DFT results

We ran PBEsol+D3(BJ) on the ordered InAs₀.₅Sb₀.₅ (112̄0) surface [P3m1] (9.0-Å-thick slab) (remark: doubtful: it includes the strain energy of another functional's geometry) and found that its surface energy is 0.59 J/m².